PBE predicts that GaAlN2 (No. 156) has a static dielectric constant ε0 of 9.7.